(111) cleavage through a layer of substitutional Nb on Co sites in CoSi2 (Fm-3m) (fluorite (C1) structure, 2.05 Nb atoms/nm², i.e. 1 per 4 primitive cells of the cleavage plane, no net charge in the cell, fracture between atomic planes separated by 1.53 Å, both surfaces terminated by Si) was studied in RPBE on rescaled r2SCAN geometries (remark: not checked against measurements), where its change in the rigid work of separation per Nb atom (from the pure crystal's) equals -0.34 eV, its peak traction (in rigid separation, estimated at r2SCAN's peak opening) equals 24.4 GPa and its relative change in the peak traction (from the pure crystal's, estimated at r2SCAN's peak opening) equals -3.1 %.